Calculated properties

With PBE0-D3(BJ), we obtain for the gas-phase reaction GaH2(OMe) → GaH(OMe) + H a r(Ga-H), leaving ligand, reactant geometry of 1.549 Å, a total Wiberg-Mayer bond order to the leaving ligand of 0.91, a reciprocal of the compliance constant of the bond that breaks of 231 N/m, a sum of Bader atomic charges over the leaving ligand in the reactant of -0.37 e and a vertical bond dissociation energy, electronic energy only of 336 kJ mol⁻¹.
Calculations on the gas-phase reaction GaHCl2 → GaCl2 + H with PBE0-D3(BJ) yield a r(Ga-H), leaving ligand, reactant geometry of 1.528 Å, a total Wiberg-Mayer bond order to the leaving ligand of 0.89, a reciprocal of the compliance constant of the bond that breaks of 253 N/m, a sum of Bader atomic charges over the leaving ligand in the reactant of -0.30 e and a vertical bond dissociation energy, electronic energy only of 326 kJ mol⁻¹.
Calculations on the gas-phase reaction GaH2(SiH3) → GaH(SiH3) + H with PBE0-D3(BJ) yield a r(Ga-H), leaving ligand, reactant geometry of 1.558 Å, a total Wiberg-Mayer bond order to the leaving ligand of 0.95, a reciprocal of the compliance constant of the bond that breaks of 222 N/m, a sum of Bader atomic charges over the leaving ligand in the reactant of -0.39 e and a vertical bond dissociation energy, electronic energy only of 329 kJ mol⁻¹.
With PBE0-D3(BJ), we obtain for the gas-phase reaction GaH2(CF3) → GaH(CF3) + H a r(Ga-H), leaving ligand, reactant geometry of 1.544 Å, a total Wiberg-Mayer bond order to the leaving ligand of 0.94, a reciprocal of the compliance constant of the bond that breaks of 238 N/m, a sum of Bader atomic charges over the leaving ligand in the reactant of -0.36 e and a vertical bond dissociation energy, electronic energy only of 340 kJ mol⁻¹.